DFT results

crystal  space group  system  functional  remark  result
hexagonal Co2Pd  P-62m, No. 189  -  PBEsol+DMFT  -  largest lasting moment of a d shell in the paramagnet 1.250 μB; largest instantaneous moment of a d shell 1.774 μB; mass enhancement of the quasiparticles 3.036
tetragonal Pt3Al  P4/mbm, No. 127  substitutional vanadium on the Al site, 1/8 substitution  PBEsol+DMFT  -  largest lasting moment of a d shell in the paramagnet 0.126 μB; largest instantaneous moment of a d shell 1.834 μB
Ba2CuP2O8  -  (001) film, about 13 Å thick  PBEsol+DMFT  not the ground state  largest lasting moment of a d shell in the paramagnet 0.855 μB; largest instantaneous moment of a d shell 0.937 μB
orthorhombic VGaO3 (010) surface  Cmcm, No. 63  6.0-Å-thick slab  PBEsol+DMFT  not the ground state  largest lasting moment of a d shell in the paramagnet 1.944 μB; largest instantaneous moment of a d shell 2.126 μB
hexagonal IrAl3  P6_3/mmc, No. 194  substitutional Mo on the Ir site, doped with 12.5% molybdenum  PBEsol+DMFT  -  largest lasting moment of a d shell in the paramagnet 0.066 μB; largest instantaneous moment of a d shell 1.645 μB
TaMo3Ge4Si4  Pm  Ga substituting for Si (next to 3 Ge, 3 Mo, 2 Si and 1 Ta), 25% Ga  PBEsol+DMFT  -  largest lasting moment of a d shell in the paramagnet 0.110 μB; largest instantaneous moment of a d shell 1.741 μB
hexagonal HfCr3Ge2  P6_3/mmc, No. 194  neutral C interstitial, calculated in a cell of 36 atoms  PBEsol+DMFT  -  largest lasting moment of a d shell in the paramagnet 0.884 μB; largest instantaneous moment of a d shell 2.172 μB
rhombohedral MnCN2  R-3m, No. 166  -  PBEsol+DMFT  -  largest lasting moment of a d shell in the paramagnet 4.765 μB; largest instantaneous moment of a d shell 4.790 μB
orthorhombic CoNiAs  Pnma, No. 62  neutral As on the Co site, calculated in a cell of 24 atoms  PBEsol+DMFT  -  largest lasting moment of a d shell in the paramagnet 0.203 μB; largest instantaneous moment of a d shell 1.401 μB
orthorhombic CuGeO3  Pmma, No. 51  substitutional Pb on the Ge site, 1/8 substitution  PBEsol+DMFT  not the ground state  largest lasting moment of a d shell in the paramagnet 0.885 μB; largest instantaneous moment of a d shell 0.952 μB
Ta8Zn  -  (110) slab, t ≈ 14 Å, outermost Ta atoms replaced with Nb  PBEsol+DMFT  -  largest lasting moment of a d shell in the paramagnet 0.176 μB; largest instantaneous moment of a d shell 1.805 μB; mass enhancement of the quasiparticles 1.059
tetragonal Sc4TiAl3  P4/mmm, No. 123  -  PBEsol+DMFT  -  largest lasting moment of a d shell in the paramagnet 1.923 μB; largest instantaneous moment of a d shell 2.319 μB
sphalerite ZnTe  -  substitutional vanadium on the Zn site, 1/16 substitution  PBEsol+DMFT  -  largest lasting moment of a d shell in the paramagnet 2.952 μB; largest instantaneous moment of a d shell 3.075 μB
Fe2Pt9Ag  P4/mmm  -  PBEsol+DMFT  -  largest lasting moment of a d shell in the paramagnet 2.895 μB; largest instantaneous moment of a d shell 3.041 μB
D019 MoCo3  P63/mmc  -  PBEsol+DMFT  -  largest lasting moment of a d shell in the paramagnet 0.268 μB; largest instantaneous moment of a d shell 1.772 μB
hexagonal RbMo3S3  P6_3/m, No. 176  -  PBEsol+DMFT  -  largest lasting moment of a d shell in the paramagnet 0.018 μB; largest instantaneous moment of a d shell 1.704 μB